Crystal	Symmetry	Case	Functional	Nearest-neighbor distance averaged over B atoms [Å]
CoScBC	Pmm2, no. 25	3/3 SL	GGA-PBEsol	1.624